Calculated properties

When AsBiCa2Cd (space group Cmc2_1) (on the lattice of Ca2CdSbBi) is calculated with HSE06, the ⟨dNN⟩ is 2.993 Å and the mean distance d_avg of the 8 nearest atoms from the As site is 3.128 Å. We ran r2SCAN on Al2Cu2PtRu (space group Fmm2) (on the lattice of RuCoCu2Al2) and found that its ⟨dNN⟩ is 2.422 Å and its mean distance d_avg of the 13 nearest atoms from the Pt site is 2.748 Å. We ran PBEsol on FeMn3Pt4 (space group P2/m) (on the lattice of Mn3FeNi4) and found that its ⟨dNN⟩ is 2.466 Å and its mean first-shell distance ⟨R⟩ for the Pt site is 2.595 Å. When FeB (space group P-6m2) (+1.5% uniaxial strain along [1-100], other dimensions held) is calculated with r2SCAN, the ⟨dNN⟩ is 2.031 Å, the shortest B nearest-neighbour distance is 2.031 Å and the longest B–neighbour distance in the first coordination sphere is 2.036 Å. When Fe2NiPd3Pt2 (space group Amm2) (-4.5% uniaxial strain along [010], other dimensions held) is calculated with PBEsol, the ⟨dNN⟩ is 2.515 Å, the shortest Fe nearest-neighbour distance is 2.447 Å and the longest Fe–neighbour distance in the first coordination sphere is 2.687 Å. When CoTi (space group P4/mmm) (on the lattice of TiIr) is calculated with PBEsol, the ⟨dNN⟩ is 2.687 Å and the mean distance d_avg of the 12 nearest atoms from the Co site is 2.757 Å. We ran PBEsol on Zr4FeAl2O (space group P-3m1) (on the lattice of Ti4FeAl2O) and found that its ⟨dNN⟩ is 2.408 Å and its mean distance d_avg of the 3 nearest atoms from the Zr site is 2.306 Å. We ran PBEsol on AlBa2Pd2 (space group Fdd2) (on the lattice of Sr2Pd2Al) and found that its ⟨dNN⟩ is 2.786 Å and its mean distance d_avg of the 15 nearest atoms from the Ba site is 3.490 Å. We ran r2SCAN on Hf3Pd4Si4 (space group Immm) (on the lattice of Nb3Pd4Si4) and found that its ⟨dNN⟩ is 2.477 Å and its mean first-shell distance ⟨R⟩ for the Hf site is 2.866 Å. When V3Co (space group Pm-3n) (+2% biaxial strain in the (110) plane, other dimensions held) is calculated with r2SCAN, the ⟨dNN⟩ is 2.399 Å, the shortest V nearest-neighbour distance is 2.330 Å and the longest V–neighbour distance in the first coordination sphere is 2.887 Å. When SnGe4Se5 (space group C2/m) (+1% uniaxial strain along [100], other dimensions held) is calculated with r2SCAN, the ⟨dNN⟩ is 2.762 Å, the shortest Se nearest-neighbour distance is 2.703 Å and the longest Se–neighbour distance in the first coordination sphere is 2.968 Å. We ran HSE06 on AgF4Y (space group P4/mmm) (on the lattice of AgSbF4) and found that its ⟨dNN⟩ is 2.353 Å and its mean distance d_avg of the 8 nearest atoms from the Y site is 2.305 Å. We ran r2SCAN on Nb6TaZr (space group Amm2) (+1.2% shear strain between [001] and [010]) and found that its ⟨dNN⟩ is 2.836 Å, its shortest Nb nearest-neighbour distance is 2.804 Å and its longest Nb–neighbour distance in the first coordination sphere is 3.572 Å. When GePd2 (space group P4/nmm) (+2.4% biaxial strain in the (001) plane, other dimensions held) is calculated with r2SCAN, the ⟨dNN⟩ is 2.466 Å, the shortest Pd nearest-neighbour distance is 2.425 Å and the longest Pd–neighbour distance in the first coordination sphere is 3.054 Å. We ran r2SCAN on AgAlCuPt (space group Pmmm) (+1.5% shear strain between [010] and [100]) and found that its ⟨dNN⟩ is 2.620 Å, its shortest Al nearest-neighbour distance is 2.620 Å and its longest Al–neighbour distance in the first coordination sphere is 2.836 Å. When As7Ga3InSb3 (space group R3m) (on the lattice of InGa3Al3As7) is calculated with PBEsol, the ⟨dNN⟩ is 2.519 Å and the mean distance d_avg of the 4 nearest atoms from the Sb site is 2.699 Å.